r²SCAN+rVV10 with HSE06 band edges predicts that a PtSe2(0001) contact on BiOF(001) (remark: this method failed a lab check: a barrier's change between two metals on one substrate) has an electron Schottky barrier of 1.73 eV and a hole Schottky barrier of 2.47 eV.